First-principles data

crystal & symmetry & case & theory & result & measured \\
\hline
Ca17HgSb6(BO3)6 & P31m & - & r²SCANh & calculated band-gap energy (incl. SOC) 1.63 eV; crystal density 3.70 g/cm^3; decomposition energy ΔE$_{d}$ (compound minus competing phases) 19 meV per atom & - \\
ordered Hg$_{0.5}$Cd$_{0.5}$In$_{3}$Ge$_{3}$SbO$_{14}$ & C2/m, monoclinic & - & HSE & calculated band-gap energy (incl. SOC) 2.70 eV & - \\
NaBa4Cu3S4F4 & P-42m & - & HSE & calculated band-gap energy (incl. SOC) 3.03 eV; crystal density 5.03 g/cm^3; decomposition energy ΔE$_{d}$ (compound minus competing phases) 31 meV per atom & - \\
K$_{11}$Zn$_{8}$InF$_{28}$ & C2/m, monoclinic & - & HSE & calculated band-gap energy (incl. SOC) 4.94 eV & - \\
indium(III) selenide & I4$_{1}$/amd, tetragonal & - & HSE & calculated band-gap energy (incl. SOC) 1.02 eV & In2Se3 (phase not stated): band gap 1.3 eV (indirect, bulk) \\
Sr16Ti6IrNbO32 & P-1 & - & r²SCANh & calculated band-gap energy (incl. SOC) 1.61 eV; decomposition energy ΔE$_{d}$ (compound minus competing phases) -3 meV per atom & - \\
Mg$_{16}$Cd$_{7}$Sb$_{2}$Te$_{23}$ & P1, triclinic & - & HSEsol & calculated band-gap energy (incl. SOC) 1.41 eV; crystal density 4.47 g/cm^3; decomposition energy ΔE$_{d}$ (compound minus competing phases) 59 meV per atom & - \\
Mg$_{11}$InSe$_{4}$S$_{8}$ & P1, triclinic & - & r²SCANh & calculated band-gap energy (incl. SOC) 1.30 eV & - \\
Cu16Zn7SnSi8Te16S16 & P2 & - & r²SCANh & calculated band-gap energy (incl. SOC) 1.55 eV; crystal density 5.11 g/cm^3; decomposition energy ΔE$_{d}$ (compound minus competing phases) 64 meV per atom & - \\
YAgBi$_{22}$Al$_{8}$O$_{48}$ & P1, triclinic & - & r²SCANh & calculated band-gap energy (incl. SOC) 1.80 eV; crystal density 7.90 g/cm^3; decomposition energy ΔE$_{d}$ (compound minus competing phases) 77 meV per atom & - \\
TiGe$_{7}$Si$_{8}$S$_{32}$ & P$\bar{4}$, tetragonal & - & r²SCANh & calculated band-gap energy (incl. SOC) 2.80 eV; crystal density 2.68 g/cm^3; decomposition energy ΔE$_{d}$ (compound minus competing phases) 33 meV per atom & - \\
Li$_{2}$Mg$_{3}$BeIn$_{2}$Te$_{8}$ & C2, monoclinic & - & HSE & calculated band-gap energy (incl. SOC) 2.34 eV & - \\
Ag$_{8}$Cu$_{8}$Al$_{16}$GeS$_{31}$ & Cm, monoclinic & - & r²SCANh & calculated band-gap energy (incl. SOC) 2.12 eV; crystal density 3.76 g/cm^3; decomposition energy ΔE$_{d}$ (compound minus competing phases) 72 meV per atom & - \\
ordered Ac$_{2}$Te$_{0.5}$Se$_{0.5}$S$_{2}$ & P2/m, monoclinic & gap: HSE06, wavelength: 589, thickness: 500 & HSE06 (with r²SCAN's spin-orbit coupling added) & calculated band-gap energy (incl. SOC) 3.05 eV; calculated difference between the minimum direct and fundamental band gaps including spin–orbit coupling 0.00 eV & - \\
TlCa5Co2(SeO3)8 & C2 & - & r²SCAN+U & calculated band-gap energy (incl. SOC) 1.52 eV & - \\
Mg$_{7}$HfSn$_{7}$GeF$_{48}$ & P1, triclinic & - & HSE & calculated band-gap energy (incl. SOC) 4.73 eV & - \\